r²SCAN gives α-titanium (10-10) a surface energy of 2.2 J m-2. In the lab, Ti (P63/mmc) shows a mean surface energy of 1.7 J/m².